Calculated properties

[r2SCAN] tetragonal BiAlPd2Zr2 [I-42d, tetragonal]: electron Fröhlich coupling constant = 0.163, polaronic binding energy of a conduction electron = 4.1 meV, effective mass of the electron polaron = 0.60 m_0, Fröhlich α (holes) = 0.268, binding energy of the hole polaron = 6.8 meV, average energy of the polar longitudinal-optic modes = 25 meV
[r²SCAN+U] rhombohedral Fe3TiSn2P6O24 [R3, rhombohedral]: average phonon frequency of the Fe atoms = 250 cm^-1, average phonon frequency of the Ti atoms = 333 cm^-1, average phonon frequency of the Sn atoms = 97 cm^-1, average phonon frequency of the P atoms = 636 cm^-1, average phonon frequency of the O atoms = 492 cm^-1
[r²SCAN and r²SCAN+rVV10] monoclinic C16H14K2N6O5 [C2, monoclinic]: highest infrared-active longitudinal optical mode frequency = 3459 cm^-1
[r2SCAN] triclinic MoLi4O5 [P-1, triclinic]: averaged Li self-IFC = 58 N/m, averaged Mo self-IFC = 661 N/m, averaged O self-IFC = 219 N/m
[r²SCAN+U] spinel CdFe2O4 [Fd-3m], at 600 K: median mean free path of heat carriers = 32 nm, v_median of heat-carrying phonons = 3.0 km/s, τ_median of heat-conducting phonons = 8.7 ps
[r²SCAN + SOC] hexagonal Be5Hf [P6/mmm, hexagonal] (remark: The undoped crystal's own electrons and holes change the coefficient by 10 μV/K or more up to 10²¹ per cm³ at 300 K, up to 10²¹ at 600 K and up to 10²¹ at 900 K, and the second set's often at heavier doping and lower temperature too. Those values hang on the overlap, and on giving electrons and holes the same relaxation time. HSE06 gives these bands no gap): Seebeck coefficient S of the undoped material at 300 K = 10 μV/K, Seebeck coefficient S of the undoped material at 600 K = 16 μV/K, Seebeck coefficient S of the undoped material at 900 K = 17 μV/K
[r2SCAN] hexagonal TiAlY3S7 [P63, hexagonal]: average phonon frequency of the Y atoms = 130 cm^-1, average phonon frequency of the Al atoms = 339 cm^-1, average phonon frequency of the Ti atoms = 218 cm^-1, average phonon frequency of the S atoms = 243 cm^-1
[r²SCAN and r²SCAN+rVV10] WOF4 [I4]: static relative permittivity = 4.5